Simulation summary

crystal & space group & case & method & remark & total magnetic moment per atom [μB per atom] & lab value \\
\hline
CrSb & - & (10-10) film, about 10 Å thick, with As for the outermost Sb & PBEsol & - & 1.51 & - \\
Co1 Mg3 O5 Zn1 & Imm2 & - & PBE & - & 0.30 & - \\
Cr1 Nb1 Se4 & P2/m & freestanding sheet, 1 layer & rev-vdW-DF2 & - & 0.41 & - \\
Hf2TiVO8 & Cm & - & PBE & - & 0.08 & - \\
MnCoAl2 & P4/mmm & (110) surface, 7.9 Å film & PBE & - & 0.73 & - \\
PbO-type FeTe & - & freestanding sheet, 2 layers & PBE+D3(BJ) & - & 1.02 & - \\
Mn1 Sb1 & - & slab model of the (10-10) surface, about 10 Å thick, with P for the outermost Sb & r2SCAN & - & 1.77 & - \\
Co1 Ge1 Ru1 Si1 & - & slab model of the (100) surface, about 14 Å thick (on the ordered crystal's own axes), with Sn for the outermost Ge & PBE & - & 0.08 & - \\
FeCoNi2 & Pmmm & (110) surface, 8.0 Å film & PW91 & - & 1.45 & - \\
VPtSi & F-43m & (110) surface, 4.1 Å film & PBE & - & 0.35 & - \\
B2 FeAl & - & - & BLYP & - & 0.34 & - \\
Au2 Ti1 & I4/mmm & (001)-oriented surface, 12.7 Å film & PBE & - & 0.21 & - \\
Ag2 Co1 Cu1 & C2/m & - & PW91 & - & 0.42 & - \\
NiPt & - & (100) film, about 9 Å thick ({111} on the underlying cubic axes), with Pd for the outermost Pt & PBE & - & 0.55 & - \\
Fe2O3 & R-3c & (0001) surface, 6.6 Å film & LDA & - & 0.93 & - \\
YMn6Sn3SiGe2 & P-6m2 & - & PW91 & - & 0.92 & - \\
FeB-type MnB & Pnma & - & PBE & - & 0.93 & saturation moment per atom 0.96 μB (extrapolated to 0 K) \\
bcc Fe & Im-3m & (001) surface, 9.9 Å film & PBE & - & 2.53 & - \\
NiAs-type CrTe & P63/mmc & (10-10) surface, 10.5 Å film & PBE & - & 1.86 & - \\
Cu1 O1 & - & slab model of the (101) surface, about 8 Å thick, with S for the outermost O & AM05 & doubtful: the cells may be in different spin or electronic states, so their differences needn't come from the stated change & 0.04 & - \\
L12 Fe3Pt & Pm-3m & - & WC & - & 1.94 & saturation moment per atom 2.24 μB (Cu3Au type, 0 K, ordered state) \\
Mo1 S3 Te1 V1 & Pm & freestanding sheet, 2 layers & PBE+D3(BJ) & - & 0.05 & - \\
Mn1 Ni1 Te2 & P-3m1 & (10-10)-oriented surface, 10.4 Å film & PBEsol & - & 0.83 & - \\
half-Heusler TaCoSb & - & (110)-oriented surface, 4.2 Å film & PBE & - & 0.30 & - \\
MnVO4 & Cmmm & - & r2SCAN & - & 0.67 & - \\
monoclinic CrCl$_{3}$ & - & freestanding sheet, 1 layer & HSE06 & - & 0.75 & - \\
Fe6 Ge2 Li1 Si2 & R3m & - & LDA & - & 0.82 & - \\
CoFe & Cmmm & (010) surface, 11.9 Å film & LDA & - & 2.12 & - \\
beta-Co & - & (110)-oriented surface, 7.4 Å film & PBE & - & 1.67 & - \\
Cr1 Sb2 Ti1 & P-3m1 & (11-20)-oriented surface, 6.1 Å film & PBEsol & - & 0.76 & - \\
CoCu2 & Fm-3m & (110) surface, 5.9 Å film & PBE & - & 0.60 & - \\
Nb2 O8 Ti1 V1 & Cm & - & PBEsol & - & 0.19 & - \\